Calculated properties

Compound; Space group; Case; Method; Strong-absorption edge at α = 10 × 10⁴ cm⁻¹ [eV]; Optical reflectance for 589 nm light [%]; Index of refraction at 589 nm; k at 589 nm; Index of refraction at 193 nm; k at 193 nm
CrS2; Fmm2; in the VS2 lattice; r2SCAN+D3(BJ); 0.977; 55.67; 3.410; 3.365; 1.114; 1.608